DFT results

At the HSE06 on r2SCAN geometries level, an In atom (bonded to 5 O at 2.07 to 2.37 Å) in amorphous InGaZnO4 (defect-free, quenched sample 3) (remark: such values missed their lab check, which had only other elements; a learned potential made the glass) shows a ¹¹⁵In quadrupole coupling C_Q (eQV_zz/h) of 166 MHz.